DFT results

- La₂O₂Te (I4/mmm, no. 139): r2SCAN+rVV10 formation energy from the elements -3.34 eV per atom
- Ba₂ZnAs₂ (Ibam, no. 72): HSE theoretical energy band gap 1.17 eV